First-principles data

At the HSE06 level, migration of the lithium interstitial in wurtzite zinc(II) oxide [P6_3mc] (path: the lowest for long-range travel along one line, charge +1) (remark: not checked against measurements) shows a migration barrier of 0.62 eV.
At the r2SCAN+rVV10 level, a vacuum-separated HfO2 (112) slab containing 8 cation planes and constructed from the tetragonal structure (space group P42/nmc) (Miller indices referred to a 3.6 × 3.6 × 5.2 Å cell, under -3% biaxial strain, clean surfaces) (remark: not checked against measurements; it may have no barrier to the lower form; only metastable) shows an effective coordination number in cation layer 1 (counted from the surface, mean of both faces) of 5.7, an effective coordination number in cation layer 2 (counted from the surface, mean of both faces) of 6.4, an effective coordination number in cation layer 3 (counted from the surface, mean of both faces) of 7.0 and an effective coordination number in cation layer 4 (counted from the surface, mean of both faces) of 6.4.
According to PBEsol (partly with r2SCAN force constants) + T-matrix and Boltzmann transport, manganese at the silicon position (Mn_Si) in beta-trisilicon tetranitride (defects with charge -2 and 5 unpaired electrons, no phonon scattering by free carriers, mean over crystal directions) (remark: the same calculation in r2SCAN missed its lab check on dopants that give free carriers; the defect's scattering is probably a little low; leaves out scattering by the defect's spin or reorientation; may not be converged in the phonon mesh; this method makes the pure crystal's conductivity far too high) has a lattice thermal conductivity at 300 K (1e17 defects/cm³) of 162 W/(m K), a lattice thermal conductivity at 300 K (1e18 defects/cm³) of 157 W/(m K), a lattice thermal conductivity at 300 K (1e19 defects/cm³) of 125 W/(m K) and a lattice thermal conductivity at 300 K (1e20 defects/cm³) of 61.4 W/(m K).
At the r2SCAN+rVV10 on rescaled rev-vdW-DF2 geometries level, Si-terminated MnP-type RhSi(011) with Hf substituted for one Rh atom 0.5 Å below the surface (lattice parameters b < a < c) (remark: the same calculation in rev-vdW-DF2 missed its lab check on pure metals) shows a substitution energy (Hf taken from solid Hf, Rh returned to solid Rh) of 1.19 eV and a segregation energy (from the like site 3.3 Å deep, negative if this site is favored) of -0.03 eV.
At the ωB97M-V//r2SCAN+rVV10 level, the reaction In* + 3 F* + Si(CH3)3(OCH3)(g) → In vacancy + InF2(OCH3)(g) + SiF(CH3)3(g) at a top In atom (originally bonded to 6 F) on InF3 surface with (01-12) orientation (1.17 nm² supercell) (remark: r2SCAN+rVV10 missed its lab check on which materials etch) shows an overall reaction energy per atom removed of 4.68 eV.
At the LAK + Boltzmann transport with a constant mean free path level, HgTl [Pm-3m] (at the r2SCAN equilibrium geometry) (remark: the same calculation in r2SCAN missed its lab check) shows an apparent carrier density from the size of the mean Hall coefficient at 295 K of 2.13 ×10²² cm⁻³ and a Hall mobility at 295 K per nm of mean free path of 3.22 cm²/(V s).
According to HSE06 on r2SCAN geometries, an In atom (bonded to 6 O; 3.44 Å from the defect) at interstitial H (charge -1; as a hydroxyl; nearest metals In at 2.6 Å, Ga at 2.7 Å, In at 2.7 Å, In at 3.1 Å and Zn at 3.2 Å) in amorphous In-Ga-Zn-O (In:Ga:Zn = 10:1:1) (remark: such values missed their lab check, which had only other elements; a learned potential made the glass; metals trap two of the electrons, and in HSE06 such forms are almost never as stable as charge +1; includes a lasting rearrangement of the glass) has a quadrupole coupling C_Q of ¹¹⁵In of 169 MHz.
At the r2SCAN+rVV10 level, Y_Hf–V_O complex at the 180° (010) domain wall in orthorhombic Pca2_1 Hf0.5Zr0.5O2 (tetragonal pattern: kept, polar layers: in register, cation order: alternating planes along c, defect charge: +1, positions in nonpolar parent cell: (0, 0, 0) and (0.25, -0.25, 0.25), O site coordination: 3, wall area per defect: 53 Å²) (remark: not checked against measurements; uncorrected for its images' field, which can attract the wall) shows a size of its energy difference between the two domains of 0.082 eV.
At the DD-RSH-CAM + a hydrogenic model with r2SCAN's band mass level, sulfur at the nitrogen position (S_N) in α-gallium(III) nitride (remark: this method missed its lab check) shows a transition level above valence band (+1/0) of 3.61 eV and a transition level below conduction band (+1/0) of 0.03 eV. Experiment gives GaN (P63mc) a defect level below the conduction band of 48 meV (for S, donor, ion-implanted) and a defect level below the conduction band of 48 meV (for S, donor, S-implanted and annealed, uncertainty 10 meV, temperature-dependent Hall).
According to r2SCAN+rVV10, an isolated Mg atom on unsupported graphene with a divacancy whose rim has 4 C sites occupied by O (adsorbed state, relaxed) (remark: the spin state depends on the k-mesh) has a Hirshfeld moment of Mg of 0.76 μB and a net spin moment of 1 μB.
According to r²SCAN, interstitial rhenium (Re_i) in diamond cubic elemental silicon [Fd-3m] (M_tot = 1 μ_B at q = 0, M_tot = 2 μ_B at q = -1) (remark: the spin is unsure) has a mass-weighted displacement ΔQ between the charge states (0/-1) of 0.44 amu^½ Å and a largest displacement of an atom between the charge states (0/-1) of 0.02 Å.
According to GGA-PBEsol, H substituting for O in a stack of amorphous HfO2 sandwiched between TaN(001) electrodes (1.7 angstrom from the electrode's outer atomic plane at interface no. 1, bonding partners 3 Hf and 1 Ta, 8.0×10¹³ per square centimetre) (remark: one site in one model; only its sign was checked against measurements) has a shift of the electron barrier (positive if the effective work function rises) of -0.15 eV.
At the DD-RSH-CAM level, interstitial nickel (Ni_i) in 2H-aluminium nitride (remark: a lower state may be missing; less sure for a partly filled d or f shell; this method missed its lab check) shows a transition level above valence band (+2/+1) of 3.25 eV, a transition level below conduction band (+2/+1) of 3.14 eV, a transition level above valence band (+1/0) of 4.96 eV and a transition level below conduction band (+1/0) of 1.44 eV.
According to RPBE//rev-vdW-DF2, the reaction AlH(N(CH3)2)2* → Al(N(CH3)2)2* + H* on Al/Co-terminated CoAl(110) (remark: this method puts whole depositions too far uphill) has a reaction energy (each species adsorbed separately) of 0.00 eV.
According to HSE06 on r2SCAN geometries, an O atom (bonded to 4 Zn; 2.91 Å from the defect) at an O vacancy holding one H (charge -1; as H on metal; the missing O was bonded to 2 In and 2 Zn; nearest metals In at 1.6 Å, In at 1.9 Å, In at 2.5 Å, Zn at 2.5 Å and Zn at 2.8 Å) in amorphous In-Ga-Zn-O (In:Ga:Zn = 5:1:6) (remark: such values missed their lab check; a learned potential made the glass; it may ionize in a larger cell; metals trap two of the electrons, and in HSE06 such forms are almost never as stable as charge +1; includes a lasting rearrangement of the glass) has a quadrupole coupling C_Q of ¹⁷O of -1.27 MHz.
According to r2SCAN with semicore states, an In atom (bonded to 6 O at 2.11 to 2.37 Å) in amorphous In-Ga-Zn-O (In:Ga:Zn = 3:1:1) (no defects, quench #3) (remark: such values missed their lab check, which had only other elements; a learned potential made the glass) has a quadrupole coupling C_Q of ¹¹⁵In of 235 MHz.
According to ωB97M-V//ωB97X-D3(BJ), the gas-phase reaction NbI5 + N2H4 → Nb(NH2NH)I4 + HI (remark: this method missed its lab check on activation energies) has a transition-state enthalpy at 298 K (relative to the separated reactants, singlet path, step 2 of 2) of -52.9 kJ/mol.
At the transition-state theory with Eckart tunneling on PW6B95-D3(BJ)//ωB97X-D3(BJ) level, gas-phase CH3OH activation by Rh(acac)(CO) via oxidative addition to form RhH(CH3O)(acac)(CO) (acac: acetylacetonate) (remark: the same calculation in ωB97M-V missed its lab check on rates; may be far slower at low pressure) shows a log10 of the rate constant in cm³ molecule⁻¹ s⁻¹ (100 °C, high-pressure limit) of -17.4, a log10 of the rate constant in cm³ molecule⁻¹ s⁻¹ (200 °C, high-pressure limit) of -16.9, a log10 of the rate constant in cm³ molecule⁻¹ s⁻¹ (300 °C, high-pressure limit) of -16.5 and a log10 of the rate constant in cm³ molecule⁻¹ s⁻¹ (400 °C, high-pressure limit) of -16.2.
At the r2SCAN+rVV10 level, initially bare monoclinic ZrO2(-111), after replacing 3.0 O per nm² by 2 Cl each (1.33 nm² cell) shows a number of broken back bonds in the cell of 0.0.
At the r2SCAN+rVV10 level, the etch step (*O)SnF3 + HF(g) + H2O(g) → *OH + H2O(g) + SnF4(g) (HF breaking the last Sn-O back bond, with H2O as the proton's relay; once the site has reacted with 2 HF; Sn in place of the reacting Si atom; the site also has a dative bond to *OH) on α-cristobalite SiO2(101) with 4.9 single silanols per nm² (1.63 nm² cell) shows a highest occupied level of the slab (before the step, relative to vacuum) of -8.69 eV and a lowest unoccupied level of the slab (before the step, relative to vacuum) of -3.07 eV.
At the GGA-PBEsol level, the Zr vacancy on Al-terminated D023 Al3Zr(110) (bulk-terminated, minimum-surface-energy termination) (remark: not checked against measurements; its lowest form is Al vacancy plus Al on Zr's site) shows an effective formation energy (against the bulk, stoichiometric crystal at 300 °C) of 1.78 eV.
At the r2SCAN+rVV10 level, antipolar orthorhombic (Pbca) HfO2 with Sr on 3.12% of the cation sites and compensating vacancies on 1.56% of the O sites (clamped to the polar phase's (001) plane at -2% biaxial strain, in its own lowest orientation, one quasi-random Hf31SrO63 cell) (remark: not checked against measurements) shows a calculated band gap (counting any defect levels) of 4.7 eV.
At the PW6B95-D3(BJ)//ωB97X-D3(BJ) level, the gas-phase reaction between Si(OCH3)4 and atomic H yielding Si(OCH2)(OCH3)3 and H2 by abstraction shows a reaction enthalpy at 298 K of -30.7 kJ/mol.
According to ωB97M-V//ωB97X-D3(BJ), gaseous ZrCl2(NEt2) (name: dichloro(diethylamido)zirconium) has a Zr 4d share of the orbital emptied by vertical ionization of 70 %, a Zr 5s share of the orbital emptied by vertical ionization of 25 %, a share of the orbital emptied by vertical ionization that lies outside the free atoms' occupied shells of 5 % and a root-mean-square radius of the orbital emptied by vertical ionization of 1.6 Å.
At the GGA-PBEsol level, shandite-type Ni3Sn2S2 [R-3m] (at the r2SCAN equilibrium geometry) shows a product ρλ of resistivity and mean free path (constant mean free path, along a) of 17.7 ×10⁻¹⁶ Ω m², a product ρλ of resistivity and mean free path (constant mean free path, along c) of 32.5 ×10⁻¹⁶ Ω m² and a product ρλ of resistivity and mean free path (constant mean free path, from the conductivity's mean over directions) of 20.9 ×10⁻¹⁶ Ω m².
At the r2SCAN+rVV10 level, a C atom (in a molecule with no bond to the surface; bonded to H and 2 C; one of 2 alike) of intact adsorbed thiophene on amorphous Al2O3 surface with OH at an areal density of 7.2 nm⁻² (coverage = 0.90/nm2) (remark: one small patch, and a learned potential made the glass; the surface is metastable, as it has a lower form; a bond of the surface opens) shows a bond length C-H of 1.08 Å, a shortest bond length C-C of 1.37 Å, a longest bond length C-C of 1.42 Å and a height above the adsorbate-free surface's top heavy atom of 0.7 Å.
According to r2SCAN+rVV10 on r2SCAN geometries, an extra Zn atom in hydrogenated amorphous silicon carbide (SiC:H) with 42% H (Fermi level at mid-gap) (remark: not checked against measurements; the glass is a bond-switching model; no lower charge was tried) has a most stable charge state of 0.00 e.
At the harmonic transition-state theory on rev-vdW-DF2 level, SiF3I* → SiF2I* + F* on the Si-terminated (10-11) surface of hexagonal MoSi2 (remark: this method missed its lab check on barriers; a lower path, on which other bonds change too, may exist; further bonds break past the saddle) shows a log10 of the forward rate constant in s⁻¹ (200 °C) of 0.8, a log10 of the forward rate constant in s⁻¹ (300 °C) of 2.8, a log10 of the forward rate constant in s⁻¹ (400 °C) of 4.2, a log10 of the backward rate constant in s⁻¹ (300 °C, per site at unit coverages) of -2.9 and a log10 of the reaction probability per collision from the gas (300 °C) of -10.7.
According to HSE06, In on Bi's site in free-standing monolayer BiOCl (remark: such sites, shapes and spins missed their lab check) has a net spin moment (charge -1) of 1 μB, a distance from the In atom to its nearest neighbour, O (charge -1) of 2.32 Å, a Bader charge of the In atom (charge -1) of 1.42 e, a net spin moment (charge -2) of 0.0 μB, a distance from the In atom to its nearest neighbour, O (charge -2) of 2.84 Å and a Bader charge of the In atom (charge -2) of 0.85 e.
At the r2SCAN+rVV10 level, an unsaturated bond on a Ge atom bonded to three other Ge atoms, close to the interface of GeO2 on Ge(001) (0.9 Å into the Ge from interface 1, total charge 0, reaction: Ge-H + H2O → Ge-OH + H2) (remark: one path at one site in one model; not checked against measurements) shows a forward barrier of 1.75 eV.
At the PBE0-D3(BJ)//ωB97X-D3(BJ) level, the gas-phase dissociative electron attachment e⁻ + SiMe(OH)2 → SiMe(OH) + OH⁻ (remark: not checked against measurements) shows a thermochemical threshold energy at 0 K of 2.38 eV.
At the ωB97M-V/SMD//B3LYP-D4 level, the first transition state in the aqueous cleavage of the B-O bond of B(OH)2-OSi(OH)3 (a cluster model of borosilicate glass) by H3PO4 (3 further explicit waters, etchant at 1 mol/L, associative path; at this point: B-O forms) shows a B-O Wiberg bond order (bond to the leaving group) of 0.89, an intrinsic atomic orbital charge on the central B of 0.91 e, an intrinsic atomic orbital charge on the leaving O of -0.87 e and a B-O Wiberg bond order (forming bond) of 0.30.